| Compound | Space group | Case | Method | Remark | Result |
|---|---|---|---|---|---|
| TaNbW2Ru4Co8 | I4mm | - | PBEsol | - | ΔEf -0.13 eV per atom |
| Ca3Ni4In4 | - | film, in (001) orientation,, around 8 Å in thickness, indices relative to the ordered structure's axes | HSE06 | - | calculated E_gap 0.00 eV |
| ordered Sc3AsTe1.5Se0.5 | P-1, triclinic | iodine substituting for tellurium (site 1 of 2), 1/9 substitution | r²SCAN | - | energy of substitution 0.89 eV |
| Cr4Ni | Fmmm | (010) surface, 3.9 Å film | HSE06 | - | workfunction 4.77 eV |
| Zr2TiV6Mn3 | Immm, orthorhombic | - | r²SCAN | - | bulk modulus B 173 GPa |
| ScAlO3 | - | (010) film, about 8 Å thick (on the ordered crystal's own axes) | HSE06 | - | valence band maximum below the vacuum level 6.37 eV |
| SnGeSSe | Pm | neutral S vacancy (site 4 of 4), 32-atom cell | HSE06 | - | calculated maximum gap around the Fermi energy 0.616 eV; calculated E_LUMO − E_HOMO 0.616 eV |
| ordered Cs0.5Rb0.5MgSb | P4mm, tetragonal | silver substituting for magnesium, 1/16 substitution | TASK | - | calculated maximum gap around the Fermi energy 2.276 eV; calculated E_LUMO − E_HOMO 0.000 eV |
| Hf3Fe8Sn | Cm, monoclinic | manganese substituting for iron (site 2 of 4), 1/24 substitution | PBEsol | - | unit-cell edge length a 8.422 Å; lattice constant b 4.863 Å; lattice parameter c 8.427 Å; average distance from the dopant site to its 6 nearest neighbors 2.426 Å; ΔV/V (per-atom volumes) 0.040 % |
| NbMo2 | P-3m1 | - | OFR2 | doubtful: it includes the strain energy of another functional's geometry | ΔEf -0.10 eV per atom |
| NiCu7Zn4 | P-1, triclinic | gold substituting for copper (next to 7 Cu, 2 Ni and 3 Zn), 1/14 substitution | HSE12s | - | density of electronic states g(E) within roughly 0.4 eV on either side of the Fermi level 0.236 states/eV per atom |
| Fe5CoNi4 | - | film, in (110) orientation,, thickness ≈ 8 Å, indexed as {310} in the underlying tetragonal cell | r²SCAN | - | magnetic moment per atom 1.98 μB/atom |